crystal; space group; case; method; remark; result
Ga4Mn5V; P4/mmm; -; WC; doubtful; "D(E) averaged from about 0.2 eV below to about 0.2 eV above EF 0.663 states/eV per atom; spin polarisation in the vicinity of the Fermi level -40.45 %; largest single-site spin moment (m_max) 2.509 μ_B"
Cu3Mg2Ge; R-3m; As-on-Ge substitution, 1-in-4 replacement; r2SCAN; -; "lattice constant a 5.026 Å; lattice constant c 12.00 Å; average distance from the dopant site to its 6 nearest neighbors 2.486 Å; per-atom volume change ΔV/V0 0.526 %"
MgNb2Ir2; P4/mbm; (100) surface, 15.3 Å film; r2SCAN+SOC; -; calculated Eg 0.00 eV
Cu2PdPt; Fm-3m; (110) face, 4.2 Å thick layer; LDA; -; calculated Eg 0.00 eV
MgRuCoGe; F-43m; -; vdW-DF3-opt2; -; D(E) averaged from about 0.4 eV below to about 0.4 eV above EF 0.701 states/eV per atom
ordered Cu2Zn0.5Hg0.5SnSe2Te2; Amm2; -; TM; -; D(E) averaged from about 0.4 eV below to about 0.4 eV above EF 0.177 states/eV per atom
GaRu2Hf3; P4/mmm; -; r2SCAN; -; "lattice constant a 3.262 Å; lattice constant c 9.750 Å; mass density 12.92 g/cc; average nearest-neighbour interatomic distance 2.797 Å; mean Hf–neighbor distance (14 nearest neighbors) 3.009 Å"
LaBaNO; R3m; -; HSE06; -; "calculated direct gap Eg,dir 1.930 eV; orientationally averaged effective hole mass (harmonic average) 1.091 mₑ"
HfTa2Si2; P4/mbm; -; PET-MAD-S 1.6 (machine-learned potential); -; incompressibility 165 GPa
Ga4CuPd3Y2; P-4m2; neutral Y-site vacancy, relative to the pure elements, supercell of 30 atoms; HSE06; doubtful: it includes the strain energy of another functional's geometry; energy of formation 3.91 eV
Bi4Sb2Se9; P-1; -; PET-OMat-S+D3(BJ) (machine-learned potential); -; formation energy from the elements -0.36 eV/atom
IrPTe; P213; (001) face, 6.0 Å thick layer; HSE06; -; E_vac − E_CBM 4.33 eV
Rh7Sc4Ge6; Im-3m; Si-on-Ge substitution, 1-in-12 replacement; PBEsol; -; D(E) averaged from about 0.4 eV below to about 0.4 eV above EF 0.435 states/eV per atom
Cu2PdSc8; C2/m; -; HSE06; -; calculated Eg 0.00 eV
ordered Cs0.5Li0.5Cl; P4/nmm; Br-on-Cl substitution (6-fold site), 1-in-16 replacement; r2SCAN+D4; -; "calculated largest energy gap near the Fermi level 5.948 eV; calculated electronic gap between occupied and empty levels 5.948 eV"
Nb2W2S5Se3; Cm; neutral S vacancy (site 5 of 5), 24-atom cell, from the pure elements; MS-PBEl; doubtful: it includes the strain energy of another functional's geometry; energy of formation 2.04 eV
Cr2Ta2O11; R-3m; -; rVV10; doubtful; orientationally averaged effective hole mass (harmonic average) 2.098 mₑ
La4Ag2O; I4/mmm; neutral H interstitial, 35-atom cell, from the pure elements; r2SCAN; -; energy of formation -0.61 eV
SnTi2; Cmcm; Sb-on-Sn substitution, 1-in-12 replacement; HSE03; -; D(E) averaged from about 0.4 eV below to about 0.4 eV above EF 0.856 states/eV per atom
Nb4TaZrN6; P3m1; neutral Nb-site vacancy (site 2 of 4), periodic cell with 48 atoms; HSE12s; -; D(E) averaged from about 0.4 eV below to about 0.4 eV above EF 0.230 states/eV per atom
α-quartz germania; -; Te-on-Ge substitution, 1-in-9 replacement; PBEsol; doubtful: two programs disagree under PBEsol; substitutional energy 2.78 eV
Al9Nb2Ti; Fmmm; neutral Nb-site vacancy, relative to the pure elements, supercell of 36 atoms; r2SCAN; -; energy of formation 2.90 eV
r-Al2Ti; -; neutral Al-site vacancy (next to 8 Al and 4 Ti), 24-atom supercell, Ti-rich conditions; PBEsol; -; energy of formation 1.42 eV
Ge2MnSe4; R-3m; Ta-on-Mn substitution, 1-in-4 replacement; PBEsol+DMFT; -; "maximum long-time d-shell magnetic moment in the paramagnetic phase 4.083 μ_B; largest instantaneous d-electron local moment 4.178 μ_B"